{"formula": "elementary step CH2CO* + * → CH2* + CO* on Rh(111)", "xc": "harmonic transition-state theory on r2SCAN+rVV10//rev-vdW-DF2", "remark": "the same calculation in rev-vdW-DF2 missed its lab check on barriers; the slab's lower magnetic state isn't used", "log₁₀ of the forward rate constant kf (s⁻¹) at 200 °C": 8.8, "log₁₀ of the forward rate constant kf (s⁻¹) at 300 °C": 9.7, "log₁₀ of the forward rate constant kf (s⁻¹) at 400 °C": 10.4, "log₁₀(k_−1/s⁻¹), reverse step, per site with θ = 1 for each reacting adsorbate, T = 300 °C": 0.8, "log10 of the probability of reaction per surface impingement from the gas at 300 °C": 0.0}
{"formula": "reaction MoCp(CO)2* → MoCp(CO)* + CO* on Mo(110)", "xc": "harmonic transition-state theory on RPBE//rev-vdW-DF2", "log₁₀ of the forward rate constant kf (s⁻¹) at 200 °C": 2.6, "log₁₀ of the forward rate constant kf (s⁻¹) at 300 °C": 4.5, "log₁₀ of the forward rate constant kf (s⁻¹) at 400 °C": 5.9}
{"formula": "loss of one H atom from adsorbed CH3CH(CH3)CH3 to the N/Ti-terminated TiN(100) surface, leaving CH3C(CH3)CH3* and H*", "xc": "harmonic transition-state theory on optB88-vdW//rev-vdW-DF2", "remark": "the same calculation in rev-vdW-DF2 missed its lab check on barriers", "log₁₀ of the forward rate constant kf (s⁻¹) at 200 °C": -4.6, "log₁₀ of the forward rate constant kf (s⁻¹) at 300 °C": -1.8, "log₁₀ of the forward rate constant kf (s⁻¹) at 400 °C": 0.1, "log₁₀(k_−1/s⁻¹), reverse step, per site with θ = 1 for each reacting adsorbate, T = 300 °C": 6.6, "log10 of the probability of reaction per surface impingement from the gas at 300 °C": -12.7}
{"formula": "splitting of adsorbed Ta(NH2)F5 into adsorbed Ta(NH2)F4 and one fluorine adatom on the nitrogen-terminated (10-11) plane of epsilon-phase TaN", "xc": "harmonic transition-state theory on rev-vdW-DF2", "remark": "this method missed its lab check on barriers; a bond is so stretched that an adsorbate may be little more than its pieces; the path may not begin at the reactant's pose; the saddle is mainly another motion than the bond's breaking", "log₁₀ of the forward rate constant kf (s⁻¹) at 200 °C": 11.5, "log₁₀ of the forward rate constant kf (s⁻¹) at 300 °C": 11.8, "log₁₀ of the forward rate constant kf (s⁻¹) at 400 °C": 12.0}
{"formula": "reaction Mo(CH3C(CH2)(CH3)N)((CH3)3CN)* → Mo((CH3)3CN)* + CH3C(CH2)(CH3)N* on Si-terminated tetragonal MoSi2(112)", "xc": "harmonic transition-state theory on r2SCAN+rVV10//rev-vdW-DF2", "remark": "the same calculation in rev-vdW-DF2 missed its lab check on barriers; a much lower path may exist; no saddle, and the path may rise further", "log₁₀ of the forward rate constant kf (s⁻¹) at 200 °C": 1.7, "log₁₀ of the forward rate constant kf (s⁻¹) at 300 °C": 3.5, "log₁₀ of the forward rate constant kf (s⁻¹) at 400 °C": 4.9}
{"formula": "*RuH(PF2)(PF3)2 → *Ru(PF2)(PF3)2 + *H over Ru(0001)", "xc": "harmonic transition-state theory on r2SCAN+rVV10//rev-vdW-DF2", "remark": "the same calculation in rev-vdW-DF2 missed its lab check on barriers", "log₁₀ of the forward rate constant kf (s⁻¹) at 200 °C": 10.6, "log₁₀ of the forward rate constant kf (s⁻¹) at 300 °C": 11.1, "log₁₀ of the forward rate constant kf (s⁻¹) at 400 °C": 11.5, "log₁₀(k_−1/s⁻¹), reverse step, per site with θ = 1 for each reacting adsorbate, T = 300 °C": 11.1}
{"formula": "reaction RuCl2(CO)3* → RuCl(CO)3* + Cl* on Ru/Si-terminated CsCl-type RuSi(110)", "xc": "harmonic transition-state theory on RPBE//rev-vdW-DF2", "log₁₀ of the forward rate constant kf (s⁻¹) at 200 °C": 11.0, "log₁₀ of the forward rate constant kf (s⁻¹) at 300 °C": 11.4, "log₁₀ of the forward rate constant kf (s⁻¹) at 400 °C": 11.6, "log₁₀(k_−1/s⁻¹), reverse step, per site with θ = 1 for each reacting adsorbate, T = 300 °C": 8.9, "log10 of the probability of reaction per surface impingement from the gas at 300 °C": 0.0}
{"formula": "reaction Al(Cp)* → Al* + (Cp)* on Al/Sc-terminated Al3Sc(111)", "xc": "harmonic transition-state theory on optB88-vdW//rev-vdW-DF2", "remark": "the same calculation in rev-vdW-DF2 missed its lab check on barriers", "log₁₀ of the forward rate constant kf (s⁻¹) at 200 °C": 8.8, "log₁₀ of the forward rate constant kf (s⁻¹) at 300 °C": 9.3, "log₁₀ of the forward rate constant kf (s⁻¹) at 400 °C": 9.7, "log₁₀(k_−1/s⁻¹), reverse step, per site with θ = 1 for each reacting adsorbate, T = 300 °C": 4.5, "log10 of the probability of reaction per surface impingement from the gas at 300 °C": 0.0}
{"formula": "*CH3C → *CH2C + *H on t-WSi2(112) (tetragonal phase, Si-terminated)", "xc": "harmonic transition-state theory on r2SCAN+rVV10//rev-vdW-DF2", "remark": "the same calculation in rev-vdW-DF2 missed its lab check on barriers", "log₁₀ of the forward rate constant kf (s⁻¹) at 200 °C": 0.1, "log₁₀ of the forward rate constant kf (s⁻¹) at 300 °C": 2.4, "log₁₀ of the forward rate constant kf (s⁻¹) at 400 °C": 4.0}
{"formula": "CH2* → CH* + H* on the Si-terminated TaSi2(10-12) surface", "xc": "harmonic transition-state theory on r2SCAN+rVV10//rev-vdW-DF2", "remark": "the same calculation in rev-vdW-DF2 missed its lab check on barriers; the surface itself rearranges", "log₁₀ of the forward rate constant kf (s⁻¹) at 200 °C": 8.1, "log₁₀ of the forward rate constant kf (s⁻¹) at 300 °C": 8.9, "log₁₀ of the forward rate constant kf (s⁻¹) at 400 °C": 9.6}
{"formula": "*SiFCH3 → *CH3 + *SiF on the Si-terminated (110) facet of Mo3Si", "xc": "harmonic transition-state theory on RPBE//rev-vdW-DF2", "log₁₀ of the forward rate constant kf (s⁻¹) at 200 °C": 1.1, "log₁₀ of the forward rate constant kf (s⁻¹) at 300 °C": 3.1, "log₁₀ of the forward rate constant kf (s⁻¹) at 400 °C": 4.5, "log₁₀(k_−1/s⁻¹), reverse step, per site with θ = 1 for each reacting adsorbate, T = 300 °C": 4.1}
{"formula": "reaction Al(N(CH3)2)(Me-amd)* → Al(N(CH3)2)* + Me-amd* on Al-terminated RuAl(100)", "case": "Me-amd: N,N'-dimethylacetamidinate", "xc": "harmonic transition-state theory on r2SCAN+rVV10//rev-vdW-DF2", "remark": "the same calculation in rev-vdW-DF2 missed its lab check on barriers", "log₁₀ of the forward rate constant kf (s⁻¹) at 200 °C": 6.3, "log₁₀ of the forward rate constant kf (s⁻¹) at 300 °C": 7.6, "log₁₀ of the forward rate constant kf (s⁻¹) at 400 °C": 8.5, "log₁₀(k_−1/s⁻¹), reverse step, per site with θ = 1 for each reacting adsorbate, T = 300 °C": 6.6}
{"formula": "ligand dissociation step Al(N(CH3)2)Br_ads → AlBr_ads + N(CH3)2_ads on the Al-terminated Al3Ti(110) slab", "xc": "harmonic transition-state theory on r2SCAN+rVV10//rev-vdW-DF2", "remark": "the same calculation in rev-vdW-DF2 missed its lab check on barriers", "log₁₀ of the forward rate constant kf (s⁻¹) at 200 °C": 2.3, "log₁₀ of the forward rate constant kf (s⁻¹) at 300 °C": 4.2, "log₁₀ of the forward rate constant kf (s⁻¹) at 400 °C": 5.6, "log₁₀(k_−1/s⁻¹), reverse step, per site with θ = 1 for each reacting adsorbate, T = 300 °C": 8.1}
{"formula": "cleavage of cyclo[CH(SiI2)CHCHCHCH]* to C5H5* and SiI2* over Si-terminated RhSi(011) (MnP-type cell with b < a < c)", "xc": "harmonic transition-state theory on RPBE//rev-vdW-DF2", "log₁₀ of the forward rate constant kf (s⁻¹) at 200 °C": 4.2, "log₁₀ of the forward rate constant kf (s⁻¹) at 300 °C": 5.8, "log₁₀ of the forward rate constant kf (s⁻¹) at 400 °C": 7.0, "log₁₀(k_−1/s⁻¹), reverse step, per site with θ = 1 for each reacting adsorbate, T = 300 °C": 6.2}
{"formula": "reaction Nb(cyclo[CCHCHCHCH])(Cp)* → Nb(Cp)* + cyclo[CCHCHCHCH]* on Si-terminated NbSi2(10-12)", "xc": "harmonic transition-state theory on r2SCAN+rVV10//rev-vdW-DF2", "remark": "the same calculation in rev-vdW-DF2 missed its lab check on barriers; the barrier may be far too high, as the path may not begin at the reactant's lowest pose", "log₁₀ of the forward rate constant kf (s⁻¹) at 200 °C": 5.4, "log₁₀ of the forward rate constant kf (s⁻¹) at 300 °C": 6.9, "log₁₀ of the forward rate constant kf (s⁻¹) at 400 °C": 7.9}
{"formula": "H2O* → OH* + H* on Ir(111) already carrying 13.6 × 10¹⁴ F adatoms/cm²", "case": "slab area 1.03 × 10⁻¹⁴ cm² per cell", "xc": "harmonic transition-state theory on optB88-vdW//rev-vdW-DF2", "remark": "the same calculation in rev-vdW-DF2 missed its lab check on clean surfaces' barriers", "log₁₀ of the forward rate constant kf (s⁻¹) at 200 °C": -5.9, "log₁₀ of the forward rate constant kf (s⁻¹) at 300 °C": -2.5, "log₁₀ of the forward rate constant kf (s⁻¹) at 400 °C": -0.1, "log₁₀(k_−1/s⁻¹), reverse step, per site with θ = 1 for each reacting adsorbate, T = 300 °C": 8.6}